## TaPbS₂ (P6₃/mmc, #194), point defect Sb_Pb, 1 out of 8
GGA-PBEsol results
remark: doubtful
density of states within about 0.4 eV of the Fermi energy: 0.335 states/eV per atom

## Nb₂CN (P-3m1, #164)
GGA-PBEsol results
a: 3.013 angstrom
lattice constant c: 5.428 angstrom
ρ: 8.242 g/cm^3
average nearest-neighbor distance: 2.198 angstrom
minimum interatomic distance: 2.190 angstrom